NaAgTl2F6 in R3, Cd substituting for Tl (6-fold site), 1 in 6 by PBEsol => M_tot per cell 1 μB, maximum local spin moment 0.529 μB
Ga8SSe5Te2 in P1, No. 1, Bi substitutional on Te (site 2 of 2), 1 out of 4 by LDA (remark: doubtful: the moment doesn't fit the electron count, so bands are partly filled on this k-mesh) => M_tot per cell 0.556 μB, maximum local spin moment 0.246 μB
ordered CuI0.75Cl0.25 in P-42m, No. 111, -1% biaxial strain in the (001) plane, indexed on the ordered cell by PBEsol => theoretical largest E_g near the Fermi energy 0.894 eV, theoretical energy separation between the highest filled and lowest empty states 0.894 eV
Cd5SSe3Te in Cm, No. 8, neutral Se vacancy defect (site 2 of 3), 30-atom cell, chemical potentials of the pure elements by r2SCAN => E_form 3.08 eV
C2N3Zr5 in I4/mmm, No. 139 by MACE-MPA-0 (machine-learned potential) (remark: without LO-TO splitting) => highest optical phonon frequency at Γ 533 1/cm
monoclinic VTe2 in C2/m, sheet, 1 layer by rVV10 => heat of formation -0.12 eV atom⁻¹
Br2Ca3EuP2 in Pm, No. 6 by MACE-MPA-0 (machine-learned potential) => bulk modulus B 37 GPa
AuCs2O4Pd in Amm2, No. 38, (010) facet, film thickness 5.2 Å by BLYP (remark: doubtful: it includes the strain energy of another functional's geometry) => surface formation energy 0.12 J/m²
Al2As3B, (010) film, film thickness ~11 Å, plane indexed on the ordered lattice, Sb replacing the outermost As atoms by HSE12s (remark: doubtful: this k-mesh is coarse for a metal) => electron work function 3.94 eV
C4HfNbTa2 in Pmm2, No. 25, Ti substitutional on Ta (site 2 of 2), 1 out of 8 by r2SCAN => length of lattice vector a 3.178 Å, cell parameter along the b axis 4.498 Å, unit-cell parameter c 6.380 Å, mean dopant–neighbour distance over the 6 closest atoms 2.230 Å, change in average atomic volume -0.450 %
Ta2RuCoSi2 in R-3m, (11-20) surface, 3.9 Å film by HISS+SOC => electron work function 4.09 eV
AlB4Mg in P6/mmm, No. 191, (11-20) facet, film thickness 4.5 Å by PET-OMat-S (machine-learned potential) => surface formation energy 2.39 J/m²
Ba3Ge2NiO8 in P-3m1, No. 164, Ga substitutional on Ge, 1 out of 4 by BEEF-vdW => M_tot per cell 3.014 μB, maximum local spin moment 1.618 μB
As3Rh6SbSr in P-6m2, No. 187 by LDA => density of electronic states g(E) within roughly 0.4 eV on either side of the Fermi level 0.510 states/eV per atom
Al2Ru in I4/mmm, No. 139, Co substitutional on Al, 1 out of 32 by PBEsol (remark: doubtful: the moment doesn't fit the electron count, so bands are partly filled on this k-mesh) => M_tot per cell 0.627 μB, maximum local spin moment 0.836 μB
FeLa2O6Sc in P-1, No. 2, neutral O vacancy defect (site 2 of 3), 30-atom supercell by r2SCAN (remark: not the ground state) => largest host-atom relaxation distance 0.466 Å
ordered Sn0.8Ge0.2Se in I4, No. 79, Sb substitutional on Ge, 1 out of 4 by r2SCAN+rVV10 (remark: doubtful) => ΔE_sub 0.57 eV
ErKS2 in R-3m, No. 166, Pb substitutional on Er, 1 out of 7 by r2SCAN => M_tot per cell 19 μB, maximum local spin moment 2.962 μB
Al3Ge2Mg3Pd in P-62m, No. 189 by PET-OMat-S (machine-learned potential) => bulk modulus B 73 GPa
Bi2AsTe in R-3m by LDA (remark: doubtful: it includes the strain energy of another functional's geometry) => heat of formation -0.02 eV atom⁻¹
Ag4Cu in I4/m, No. 87 by PBEsol => heat of formation 0.06 eV atom⁻¹
Ir5MgSc6 in C2/m, No. 12, Rh substitutional on Ir (site 1 of 3), 1 out of 10 by BEEF-vdW => density of electronic states g(E) within roughly 0.4 eV on either side of the Fermi level 0.410 states/eV per atom
Al6Cu2NiPt in Cm, No. 8 by PBEsol => Debye characteristic temperature from elastic data 488.4 K
Ge2Ti2V in P4/mbm, No. 127, (100) facet, film thickness 9.8 Å by r2SCAN => electron work function 4.01 eV
BiCa2O6P in Cmc2_1, No. 36 by HSE06+BSE => exciton binding energy (lowest direct state) 1.014 eV, E_opt (first bright exciton) 3.928 eV, refractive index at 589 nm including excitonic effects 2.021
IrNb2S6 in C2/m, No. 12, sheet, 1-layer-thick film by rMS-RPBEl (remark: doubtful: it includes the strain energy of another functional's geometry) => heat of formation -0.72 eV atom⁻¹
Cs3O5Re in Cmcm, No. 63, N substitutional on O (site 3 of 3), 1 out of 20 by PBEsol => M_tot per cell 1 μB, maximum local spin moment 0.605 μB
Ni6Au2SnPb11 in Pm by PET-OMat-S (machine-learned potential) => volume 23.1 Å³/atom
MnFe2Al in Fm-3m, Au substituting for Al, 1 in 8 by r2SCAN+rVV10 (remark: not the ground state) => density of electronic states g(E) within roughly 0.4 eV on either side of the Fermi level 0.916 states/eV per atom, spin polarization P close to the Fermi level -46.42 %, M_tot per cell 63.33 μB, maximum local spin moment 2.922 μB
SbSc3Se2 in C2/c, No. 15, (010) facet, film thickness 17.6 Å by r2SCAN+SOC => density of electronic states g(E) within roughly 0.2 eV on either side of the Fermi level 0.574 states/eV per atom
AlAsGaSb in Cm, No. 8 by r2SCAN+D3(BJ) => density of electronic states g(E) within roughly 0.2 eV on either side of the Fermi level 0.328 states/eV per atom, mean Fermi speed 10.07 10⁵ m/s
ordered Sn1.5Si0.5C in P1, No. 1 by r2SCAN => length of lattice vector a 3.764 Å, cell parameter along the b axis 5.573 Å, unit-cell parameter c 6.441 Å, ρ 5.830 g/cm3, mean nearest-neighbor separation 1.965 Å, nearest-neighbor distance averaged over Sn atoms 2.290 Å